DFT results

Hf3WCN3 (space group P4mm)
functional: PBE
E_form: -1.13 eV/atom

GeGaSbS4 (space group I-4m2)
functional: PBE
E_form: -0.19 eV/atom

NaScH₂F₂ (space group R3m)
functional: rev-vdW-DF2
E_form: -1.98 eV/atom

MnKRb₂F₆ (space group I4/mmm)
functional: PBE+U
E_form: -2.99 eV/atom

BaPbSn2O6 (space group Amm2)
functional: MACE-MPA-0+D3(BJ) (machine-learned potential)
E_form: -2.04 eV/atom

CrRbSe₂O₆ (space group P6₃mc)
functional: PBE+U
E_form: -1.73 eV/atom

ordered ZnS₀.₂₅Te₀.₇₅ (space group Pmm2)
functional: SevenNet-l3i5 (machine-learned potential)
E_form: -0.53 eV/atom

ZrHf₂CN₂ (space group Imm2)
functional: PET-OMat-S (machine-learned potential)
E_form: -1.58 eV/atom

Ge2SSe (space group R-3m)
functional: PBEsol
E_form: -0.25 eV/atom

SnBi₂CaO₆ (space group R3̄)
functional: RPBE
remark: doubtful: it includes the strain energy of another functional's geometry
E_form: -1.51 eV/atom

Sb₂AlP₃ (space group P3m1)
functional: PBE
E_form: 0.00 eV/atom

AgPbAs (space group P42/mmc)
functional: PBEsol
E_form: 0.22 eV/atom